Simulation summary

crystal & system & functional & remark & result \\
\hline
adsorbate-free InP(110) & reaction In(CH3)3(g) → In(CH3)2* + CH3* (dissociative adsorption; In(CH3)2 goes to the P atom and CH3 to the In atom) at two bonded surface atoms (bare In and bare P), cell area 1.47 nm² & HSE06-D3(BJ)//r2SCAN+rVV10 & its k-points omit Γ, so the gap may be too wide; other bonds change too & calculated electronic gap of the thin slab model with its surface states in the TS structure 2.46 eV \\
fluorine-modified bixbyite In2O3(111) with bridging fluorine at an areal density of 3.4 atoms/nm² & etch step *InF + HF(g) → *InF-F + H (on 1 O) (HF splitting its H-F bond), at a site with one In that starts bonded to O at 2.15, O at 2.16, O at 2.20, O at 2.25, O at 2.27 and F at 2.28 Å, 1.78 nm² cell & HSE06-D3(BJ)//r2SCAN+rVV10 & - & calculated energy gap E_g of the thin slab with its surface states prior to the reaction 2.70 eV; E_HOMO (slab, before reaction, vs. vacuum) -7.98 eV; slab LUMO energy vs. vacuum before the reaction step -5.27 eV; calculated HOMO–LUMO gap of the thin slab with the reaction products adsorbed, including surface states 2.73 eV \\
β-Si3N4(0001) (NH2: 6.0/nm², NH: 6.0/nm²) & reaction N-H* + Ta(NtBu)(NMe2)3 → N-Ta(NtBu)(NMe2)2* + HNMe2 (first ligand exchange), cell area 1.50 nm² & HSE06-D3(BJ)//r2SCAN+rVV10 & - & calculated initial band gap E_g of the thin slab with its surface states 4.14 eV; pre-reaction HOMO level of the slab relative to E_vac -4.86 eV; energy of the slab's lowest unoccupied state relative to the vacuum level before reaction -0.73 eV; calculated electronic gap of the thin slab model with its surface states in the TS structure 4.12 eV; calculated thin-slab band gap including surface states after the reaction and removal of any gaseous product 4.05 eV; vacuum-referenced highest occupied level of the reacted slab once any volatile product has desorbed -4.87 eV \\
bare (110) surface of GaAs & etch step *AsH + HBr(g) → Br (on 1 Ga) + *AsH-H (HBr splitting its H-Br bond; once the site has reacted with 1 HBr), cell area 1.35 nm² & HSE06-D3(BJ)//r2SCAN+rVV10 & its k-points omit Γ, so the gap may be too wide & calculated energy gap E_g of the thin slab with its surface states prior to the reaction 2.05 eV; E_HOMO (slab, before reaction, vs. vacuum) -5.94 eV; slab LUMO energy vs. vacuum before the reaction step -3.89 eV; calculated thin-slab band gap including surface states after the reaction step and removal of any gaseous product 2.05 eV; E_HOMO of the reacted slab (E_vac = 0, any gas product removed) -6.13 eV; bottom of the slab's unoccupied states relative to vacuum at the end of the step, with any evolved gas removed -4.08 eV \\
H-terminated Ge(111) (one H per surface Ge atom) & etch step (*Ge)GeCl3 → *GeCl + GeCl2(g) (GeCl2 leaving; once the site has reacted with 2 HCl), cell area 1.25 nm² & HSE06-D3(BJ)//r2SCAN+rVV10 & its k-points omit Γ, so the gap may be too wide & calculated energy gap E_g of the thin slab with its surface states prior to the reaction 1.43 eV; E_HOMO (slab, before reaction, vs. vacuum) -5.59 eV; slab LUMO energy vs. vacuum before the reaction step -4.16 eV; calculated thin-slab bandgap (transition state, surface states included) 0.75 eV \\
clean AlAs(001) with the β form of the centred (4×4) reconstruction & reaction H2S(g) → SH* + H* (dissociative adsorption) at the two atoms of one dimer (bare As and bare As), site on the central dimer of its block, 1.28 nm² cell & HSE06-D3(BJ)//r2SCAN+rVV10 & its k-points omit Γ, so the gap may be too wide & calculated initial band gap E_g of the thin slab with its surface states 1.63 eV; pre-reaction HOMO level of the slab relative to E_vac -5.55 eV; energy of the slab's lowest unoccupied state relative to the vacuum level before reaction -3.92 eV; calculated electronic gap of the thin slab model with its surface states in the TS structure 1.44 eV; calculated HOMO–LUMO gap of the thin slab with adsorbed reaction products (including surface states) 1.23 eV \\
a-Si2N2O (1.7 NH2 nm⁻², 3.4 OH nm⁻², 3.4 NH nm⁻²) & etch step (*N)(*O)2SiF + HF(g) + NH3(g) → (*N)(*O)SiF2 + *OH + NH3(g) (HF breaking the Si-O back bond, with NH3 as the proton's relay), reactive Si (initial bond lengths to F, O, O, N of 1.59, 1.62, 1.62, 1.70 Å), scission of the 1.62 Å bond, 1.18 nm² supercell & HSE06-D3(BJ)//r2SCAN+rVV10 & its edge-sharing tetrahedra may be unusually reactive; one patch of a glass that a learned potential made; one site of one small amorphous model; the surface is metastable, as it has a lower form & calculated thin-slab band gap including surface states after the reaction step and removal of any gaseous product 5.31 eV; E_HOMO of the reacted slab (E_vac = 0, any gas product removed) -6.79 eV; bottom of the slab's unoccupied states relative to vacuum at the end of the step, with any evolved gas removed -1.48 eV \\
(100) surface of Si0.5Ge0.5 in the 2×1 reconstruction with one Cl at each end of every dimer & etch step (*Ge)(*Si)(*SiCl)GeCl + Cl2(g) → (*Ge)(*Si)GeCl2 + *SiCl2 (Cl2 breaking the Ge-Si dimer bond), reactive Ge (initial bond lengths to Cl, Si, Si, Ge of 2.16, 2.41, 2.47, 2.44 Å), scission of the 2.47 Å bond, 1.22 nm² supercell & HSE06-D3(BJ)//r2SCAN+rVV10 & its k-points omit Γ, so the gap may be too wide; one random arrangement of the alloy & calculated energy gap E_g of the thin slab with its surface states prior to the reaction 1.89 eV; E_HOMO (slab, before reaction, vs. vacuum) -6.56 eV; slab LUMO energy vs. vacuum before the reaction step -4.67 eV; calculated HOMO–LUMO gap of the thin slab with the reaction products adsorbed, including surface states 1.98 eV \\
(101) surface of α-cristobalite SiO2 with 4.9 Q³ silanols per nm² & reaction O-SiHMe2* + H2O → O-SiMe2(OH)* + H2 (co-reactant's ligand exchange; following O-H* + SiH2Me2 → O-SiHMe2* + H2; the grafted Si is bonded to one O of the surface), cell area 1.63 nm² & HSE06-D3(BJ)//r2SCAN+rVV10 & - & calculated initial band gap E_g of the thin slab with its surface states 7.05 eV; pre-reaction HOMO level of the slab relative to E_vac -8.27 eV; energy of the slab's lowest unoccupied state relative to the vacuum level before reaction -1.22 eV; calculated electronic gap of the thin slab model with its surface states in the TS structure 5.56 eV; calculated thin-slab band gap including surface states after the reaction and removal of any gaseous product 7.00 eV; vacuum-referenced highest occupied level of the reacted slab once any volatile product has desorbed -8.21 eV \\
chlorinated α-Al2O3(0001), with 5.1 terminal Cl and 5.1 bridging OH per nm² & etch step *AlCl + HF(g) → *AlCl-F + H (on 1 O) (HF splitting its H-F bond), 1.37 nm² cell & HSE06-D3(BJ)//r2SCAN+rVV10 & - & calculated energy gap E_g of the thin slab with its surface states prior to the reaction 6.88 eV; E_HOMO (slab, before reaction, vs. vacuum) -9.46 eV; slab LUMO energy vs. vacuum before the reaction step -2.58 eV; calculated HOMO–LUMO gap of the thin slab with the reaction products adsorbed, including surface states 6.42 eV \\
NH2- and H-covered (10-10) face of GaN (one NH2 on each topmost gallium, one H on each topmost nitrogen) & etch step *Ga + *NH2 + HCl(g) → *Ga-Cl + NH3(g) (HCl turning NH2 into NH3), cell area 0.99 nm² & r2SCAN+rVV10 & - & calculated energy gap E_g of the thin slab with its surface states prior to the reaction 2.56 eV; calculated thin-slab band gap including surface states after the reaction step and removal of any gaseous product 2.57 eV \\
Si(111) surface with each topmost Si atom capped by a single OH & etch step (*Si)3Si(OH) + H2O(g) + H2O(g) → (*Si)2Si(OH)2 + *SiH + H2O(g) (H2O breaking the Si-Si back bond, with a second H2O as the proton's relay), cell area 1.15 nm² & HSE06-D3(BJ)//r2SCAN+rVV10 & its k-points omit Γ, so the gap may be too wide; the saddle covers only a later part of the step & calculated thin-slab bandgap (transition state, surface states included) 1.67 eV \\
adsorbate-free diamond(100)-(2×1) with symmetric dimers & etch step F2(g) → 2 F (each on 1 C) (F2 breaking its F-F bond), cell area 1.01 nm² & HSE06-D3(BJ)//r2SCAN+rVV10 & its k-points omit Γ, so the gap may be too wide; r2SCAN+rVV10's magnetism here may be an artefact & calculated energy gap E_g of the thin slab with its surface states prior to the reaction 2.64 eV; E_HOMO (slab, before reaction, vs. vacuum) -6.36 eV; slab LUMO energy vs. vacuum before the reaction step -3.73 eV; calculated HOMO–LUMO gap of the thin slab with the reaction products adsorbed, including surface states 2.73 eV \\
bare (100) surface of MgO & etch step COF2(g) → COF (on 1 Mg and 1 O) + F (on 2 Mg), with the surface's Mg-O parted (COF2 breaking its C-F bond), cell area 1.41 nm² & HSE06-D3(BJ)//r2SCAN+rVV10 & the saddle covers only a later part of the step; the saddle may be that of another motion & calculated thin-slab bandgap (transition state, surface states included) 4.77 eV \\
adsorbate-free GaP(110) & reaction Zn (adatom) + Ga (top layer) → Zn (top layer) + Ga (adatom) (incorporation of an adatom), cell area 1.25 nm² & HSE06-D3(BJ)//r2SCAN+rVV10 & its k-points omit Γ, so the gap may be too wide & calculated gap of the thin slab with its surface states (with Zn as an adatom) 2.06 eV; highest occupied level of the slab (with Zn as an adatom, relative to vacuum) -5.53 eV; lowest unoccupied level of the slab (with Zn as an adatom, relative to vacuum) -3.46 eV; calculated gap of the thin slab with its surface states (with Zn in the top layer, and the Ga atom that it displaced as an adatom nearby) 2.24 eV; highest occupied level of the slab (with Zn in the top layer, and the Ga atom that it displaced as an adatom nearby, relative to vacuum) -5.68 eV; lowest unoccupied level of the slab (with Zn in the top layer, and the Ga atom that it displaced as an adatom nearby, relative to vacuum) -3.44 eV \\
hydroxylated hexagonal La2O3(0001), with 10.0 OH per nm² & etch step *La + *OH + HF(g) → *La-F + H2O(g) (HF turning OH into H2O), cell area 1.20 nm² & HSE06-D3(BJ)//r2SCAN+rVV10 & the saddle covers only a later part of the step; the surface has many forms, and lower ones may exist; the surface is metastable, as it has a lower form & calculated thin-slab bandgap (transition state, surface states included) 4.59 eV \\